Compound, System, Method, Remark, Result
a free-standing (110) film of 3 cation layers cut from monoclinic (P21/c) HfO2, bare, one-shot HSE06 on r2SCAN+rVV10 orbitals and geometries, not checked against measurements; it may have no barrier to the lower form; only metastable, E_surf (mean of both faces) 1.85 J m⁻²; energy with respect to the bulk monoclinic (P21/c) phase 1461.5 meV per cation
a free-standing (011) film of 16 cation layers cut from monoclinic (P21/c) Hf0.5Zr0.5O2, "Hf and Zr in alternate planes, bare", r2SCAN on r2SCAN+rVV10 geometries, not checked against measurements, E_surf (mean of both faces) 1.66 J m⁻²; energy with respect to the bulk monoclinic (P21/c) phase 244.0 meV per cation; absolute electrostatic potential energy difference between the vacuum regions on either side of the slab 0.04 eV
isolated slab with 6 metal-atom layers built from bulk ferroelectric Pca21 ZrO₂ in the (011) orientation, "polarized along c, with OH⁻ and H⁺ bound to the positive and negative surfaces respectively, each at a coverage of 1 per 38 Å²", r2SCAN+rVV10, not checked against measurements, "E_surf (mean of both faces, relative to the crystal and free H2O at 0 K) 1.34 J m⁻²; energy with respect to the bulk monoclinic (P21/c) phase and isolated H₂O at 0 K 562.9 meV per cation; relative energy of the parent bulk polymorph, referenced to bulk monoclinic P21/c 34.8 meV per cation"